Calculated properties

We ran PBEsol ΔSCF on HSE06 geometries on an O atom (bonded to 3 Si at 1.77 to 1.93 Å; 2.6 Å from the defect's centre; 0.6 Å into the Si from the interface) at interstitial H (charge +1; 0.1 Å into the Si from the interface) in a stack of Si4O5N2 on Si(001) (remark: atoms' shifts narrowly missed their lab check; one small model of the interface; includes a wider rearrangement of the stack; atoms move off their sites; includes this model's interface dipole) and found that its O 1s chemical shift from the average binding energy in the bulk-like region of the amorphous Si4O5N2 in the absence of the defect is 0.81 eV, its initial-state O 1s CLS vs. the mean line of the defect-free a-Si4O5N2 interior is 2.37 eV and its final-state contribution to the O 1s core-level shift relative to the mean line inside defect-free amorphous Si4O5N2 is -1.56 eV.
When a lone Mg adatom on stepped Au(111) at the B step (triangular microfacet) is calculated with DFT (PBEsol) (remark: the same calculation in r2SCAN+rVV10 missed its lab check on barriers), the upper-terrace diffusion barrier (hopping) is 0.089 eV, the E_d for hopping along the lower side of the step edge is 0.202 eV, the E_a for step descent by hopping (initial state at the upper step edge) is 0.320 eV, the Ehrlich–Schwöbel barrier via hopping (saddle-point energy at the step minus that on the terrace) is 0.238 eV, the E_ex for descent of the step (from the upper edge) is 0.122 eV and the ESB for descent by exchange (descent transition state relative to terrace transition state) is 0.040 eV.
When F on O's site next to Y on Al's site in α-Al2O3 in R-3c (charge -1) is calculated with DFT (r2SCAN) (remark: such values missed their lab check), the O 1s BE shift vs. defect-free bulk in the initial-state approximation (single atom 3.1 Å from the defect centre, 2nd highest in value of 3 environments at this distance) is -0.48 eV, the O 1s binding energy shift from the defect-free crystal in the initial-state approximation, for one atom 3.1 Å from the defect centre (highest value of 3 site types at this distance) is -0.31 eV, the initial-state ΔE_B(O 1s), defective minus perfect crystal, for a single atom 3.2 Å from the defect centre (lower signed value of 2 site types there) is -0.92 eV, the O 1s BE(defective) − BE(pristine), initial state only, single atom, higher-valued of 2 kinds of site at 3.2 Å from the defect centre is -0.49 eV and the O 1s binding energy shift relative to defect-free bulk in the initial-state approximation (single atom 3.4 Å from the defect centre) is -0.74 eV.
We ran ωB97M-V/SMD//B3LYP-D4 on the first transition state in the aqueous cleavage of the Si-Ge bond of SiH2(GeH3)-GeH3 (a cluster model of SiGe) by F⁻ with NH4⁺ (3 further explicit waters, etchant at 1 mol/L, its parts already together, associative path; at this point: Si-F forms) and found that its Si–Ge(leaving group) Wiberg bond index is 0.90, its net atomic charge of the silicon centre from intrinsic atomic orbitals is 0.42 e, its IAO partial charge of the leaving germanium atom is 0.12 e and its Wiberg index of the developing Si···F bond is 0.12.